DFT results

| Compound | Symmetry | Case | Functional | Remark | Result |
|---|---|---|---|---|---|
| Sc₃Co₂Pd | P4/mmm | - | r2SCAN+rVV10 | - | density of states N(E) averaged over approximately E_F ± 0.4 eV 0.377 states/eV per atom; spin polarization near the Fermi level 40.99 %; highest spin moment of any atom 1.230 μB |
| ZrTiGe | P-62m | - | GGA-PBEsol | - | elastic stiffness coefficient c33 195.8 GPa; elastic stiffness coefficient c44 103.2 GPa; Voigt-Reuss-Hill Poisson ratio ν_VRH 0.253; longitudinal sound velocity v_l (polycrystalline) 6.192 km/s; S-wave velocity of the polycrystalline material 3.559 km/s; elastic-constant Debye temperature T_D 452.1 K |
| Ca₄YSe₅ | I4/m | Cl on the Se site (next to 4 Ca and 2 Y), 1 out of 15 | vdW-DF-C09 | - | density of states N(E) averaged over approximately E_F ± 0.4 eV 0.288 states/eV per atom |
| InAsF₆(11-20) surface | R-3 | 7.6 Å thick layer | HISS+SOC | - | calculated smallest direct gap 5.493 eV |
| Hf12ZrAl3 | P4/mmm | neutral Hf vacancy (site 1 of 5), 32-atom cell, from the pure elements | r²SCAN | - | formation energy E_f 2.49 eV |
| PtTe | P4₂/mmc | - | mBEEF | doubtful: it includes the strain energy of another functional's geometry | heat of formation -0.41 eV atom⁻¹ |
| ordered Sr₀.₅Ca₀.₅Ga₂ | F-43m | neutral Ca vacancy, 48-atom simulation cell | HSE | doubtful | density of states N(E) averaged over approximately E_F ± 0.4 eV 0.454 states/eV per atom |
| Nb₄AgSnC₂ | P-6m2 | - | r²SCAN | - | volume 15.5 Å3/atom |
| Li₂FeAlO₄ | Pmn2₁ | S on the O site (site 2 of 3), 1 out of 16 | SCAN | - | total magnetization of the cell 20 μB; highest spin moment of any atom 4.057 μB |
| Mg₃PdAl₃Ge₂(10-10) surface | P-62m | 5.8 Å thick layer | MS-PBEl | - | workfunction 4.06 eV |
| ordered Ga₀.₆Al₀.₄P(100) surface | C2 | 12.9 Å thick layer | r2SCAN+D3(BJ) | - | E_vac − E_VBM 5.05 eV |
| Cs₂Rb₂OAt₂ | I4/mmm | - | TASK | - | m_e* 0.36 m_e |
| ordered InP₀.₂As₀.₈(010) surface | Imm2 | 10.7 Å thick layer | evGW0@r2SCAN | - | calculated bandgap energy 1.71 eV |
| Ba2CuZn | P63/mmc | - | GGA-PBEsol | - | heat of formation -0.11 eV atom⁻¹ |
| Fe5As | Cmmm | - | BEEF-vdW | - | net magnetization 1.72 μB/atom |
| CaCu2AlS4 | I-42m | - | GGA-PBEsol | - | density of states N(E) averaged over approximately E_F ± 0.4 eV 0.329 states/eV per atom |
| ilmenite-type zinc metatitanate | - | Ge on the Ti site, 1 out of 8 | HSE | - | lattice constant a 5.058 Å; length of lattice vector c 13.90 Å; average bond length at the dopant site (6 nearest neighbors) 1.912 Å; volume change per atom -0.486 % |
| Ba₂AuInO₄ | P4/mmm | neutral antisite In on the Au sublattice, 32-atom simulation cell | HSE | - | calculated energy of the lowest unoccupied state relative to the highest occupied state 0.763 eV |
| ordered Mg₀.₂Cd₀.₈S(100) surface | I-4m2 | 6.2 Å thick layer | HSE | - | E_vac − E_VBM 6.44 eV |
| cubic niobium-three-tin | - | Pd on the Nb site, 1 out of 24 | r2SCAN+SOC | - | density of states N(E) averaged over approximately E_F ± 0.4 eV 0.913 states/eV per atom |
| CaCoSb₂ | P4/nmm | Au on the Co site, 1 out of 8 | r2SCAN+rVV10 | doubtful: it includes the strain energy of another functional's geometry | energy of substitution -0.36 eV |
| Pd2NiSb6 | P-31m | (11-20) surface, 13.2 Å film | GGA-PBEsol | - | workfunction 4.61 eV |
| NaMgSb(101) surface | P4/nmm | 11.8 Å thick layer | HSE06@PBE | - | calculated smallest direct gap 1.121 eV |
| CoPd | - | thin film exposing the (10-10) face, t_film ≈ 9 Å, surface ∥ parent {211}_cubic | GGA-PBEsol | - | calculated bandgap energy 0.00 eV |